DFT results

Compound  Space group  System  Functional  Specific Sharvin conductance, (0001) plane [×10¹⁵ S/m²]  Specific Sharvin conductance, (10-10) plane [×10¹⁵ S/m²]  Specific Sharvin conductance, (11-20) plane [×10¹⁵ S/m²]  Specific Sharvin conductance, (10-11) plane [×10¹⁵ S/m²]
Rh<sub>3</sub>CaB<sub>2</sub>  P6/mmm  r2SCAN structure  PBEsol  0.407  0.281  0.294  0.379
Zn<sub>2</sub>Nb Laves phase  -  r2SCAN structure  r²SCAN with spin–orbit coupling  0.249  0.237  0.241  0.238